Simulation summary

Task: estimate the DFT (PBEsol) result for a single W adatom on Mo(110) with 0.25 ML Co substituted into the top layer (remark: the added element's arrangement is assumed).
Answer: nearest-neighbour distance to Mo at the saddle point for the most facile hop 2.30 angstrom, h$_{TS}$ of the easiest hop (zero at the clean surface's outermost atom) 1.79 angstrom, Bader charge at the saddle point of the lowest-barrier hop -0.11 e and abs(m$_{s}$) of the adatom from Hirshfeld partitioning, saddle point of the lowest-barrier hop 0.03 μB